Task: estimate the r2SCAN meta-GGA result for tetragonal ErV2Ga4 (I4/mmm, #139).
Answer: E_form -0.52 eV/atom

Experiment gives CaWO4 (tetragonal, I41/a) a longitudinal speed of sound of 4.697 km/s (293 K, Hill average of single-crystal elastic constants), a transverse speed of sound of 2.465 km/s (295 K, Hill average of measured adiabatic single-crystal elastic constants) and a Debye temperature of 349.5 K (293 K, from elastic constants, Hill average of measured adiabatic single-crystal elastic constants).
Task: estimate the r2SCAN meta-GGA result for monoclinic calcium tungstate (CaWO4) (P2/c, #13).
Answer: ratio of bulk modulus to shear modulus 2.32, longitudinal speed of sound 4.59 km s⁻¹, transverse elastic wave velocity v_t 2.40 km s⁻¹, average sound velocity 2.68 km s⁻¹, Debye temperature θ_D 342 K and minimum lattice contribution to the thermal conductivity 0.96 W/m-K

Task: estimate the r2SCAN meta-GGA result for tetragonal Cs2KRuOF5 (I4mm, #107).
Answer: density-of-states mass of conduction electrons 13 m0, effective conduction band density of states (300 K) 1.2e+21 cm⁻³, CB1–CB2 separation within the CBM spin channel 0.00 eV, hole density-of-states effective mass 26 m0, effective density of states at the valence band edge at room temperature 3.4e+21 cm⁻³ and splitting between the top valence band and the next same-spin band 0.35 eV

Q: What does r2SCAN+rVV10 give for orthorhombic PmLuSe3 (Cmcm, #63)?
A: The conduction-band effective mass is 0.55 m0.

Task: estimate the r2SCAN+rVV10 shifted to the HSE06 gap result for rhombohedral Tl3La3US8 (R-3m, #166).
Answer: long-wavelength refractive index 2.29, ε_inf 5.22, n at 589 nm 2.38, optical anisotropy Δn in the long-wavelength limit 0.049, Δn at 589 nm 0.068 and absorption threshold for vertical transitions at α = 1 μm⁻¹ 2.59 eV

Q: What does r2SCAN meta-GGA give for orthorhombic Fe5Ni (Cmmm, #65)?
A: The iron 3d density of states at the Fermi energy per eV per iron atom is 0.39 and the nickel 3d density of states at the Fermi energy per eV per nickel atom is 0.60.

Task: estimate the r2SCAN meta-GGA result for MoRhIr2 (Amm2).
Answer: reflectance (λ = 450 nm) 66 %, reflectance (λ = 550 nm) 64 %, reflectance (λ = 633 nm) 63 % and reflectance (λ = 650 nm) 62 %

Task: estimate the r2SCAN meta-GGA result for Ta2NbFe8Ga (P3m1).
Answer: free-carrier plasma frequency 2.11 eV, root-mean-square Fermi velocity 1.83 ×10⁵ m/s, ρ_0 × λ 22.2 ×10⁻¹⁶ Ω m², minimum unscreened plasma frequency 2.03 eV, maximum Drude plasma frequency 2.15 eV and resistivity–mean free path product along the best axis 21.9 ×10⁻¹⁶ Ω m²